SiS2 (C2/m) by r2SCAN+D3(BJ) → shortest distance from Si to another atom 2.221 Å